First-principles data

| crystal | symmetry | theory | remark | adsorption energy ΔE_ads of HCOO calculated with the BEEF-vdW functional [eV] |
|---|---|---|---|---|
| (0001)-oriented AgGeAsSe surface | R3m | BEEF-vdW, on RPBE's structures | relaxed again to a volume 8% larger than its try's | -0.49 |